First-principles data

Calculations on a sheet of ZrSnSe4 in Pmn21 (1 layer) with rVV10 yield a cleavage energy of 0.37 J m-2.

With r2SCAN+D3(BJ), we obtain for a freestanding sheet of MoTaSe4 in Pmma (number of layers: 1) a cleavage energy of 0.47 J m-2.

Calculations on a freestanding sheet of MoNbS4 in Cm (2 layers thick) with LDA yield a cleavage energy of 0.35 J m-2.

Calculations on a freestanding sheet of MgPSe3 in R-3 (number of layers: 1) with PET-OMat-S+D3(BJ) (machine-learned potential) yield a cleavage energy of 0.31 J m-2.

With rev-vdW-DF2, we obtain for a freestanding sheet of BaSeS in Cmcm (3 layers thick) a cleavage energy of 0.42 J m-2.

Calculations on a freestanding sheet of WTa2S5Se in Cm (number of layers: 1) with r2SCAN+rVV10 yield a cleavage energy of 0.38 J m-2.

With r2SCAN+D3(BJ), we obtain for a freestanding sheet of WNbS2Te2 in Cm (2 layers thick) a cleavage energy of 0.52 J m-2.

Calculations on a freestanding sheet of BiAlSe in P21/m (2 layers thick) with r2SCAN+D3(BJ) yield a cleavage energy of 0.27 J m-2.

With r2SCAN+D3(BJ), we obtain for a freestanding sheet of Bi4Sb2SeTe8 in Cm (2 layers thick) a cleavage energy of 0.30 J m-2.

With SevenNet-0+D3(BJ) (machine-learned potential), we obtain for a freestanding sheet of CuAsF5 in C2/c (number of layers: 1) (remark: not the ground state) a cleavage energy of 0.29 J m-2.

Calculations on a sheet of In2TeSe in Cm (2 layers) with rVV10 yield a cleavage energy of 0.47 J m-2.

Calculations on a freestanding sheet of ZrHfS2Se2 in P21/m (number of layers: 1) with r2SCAN+D3(BJ)-ATM yield a cleavage energy of 0.26 J m-2.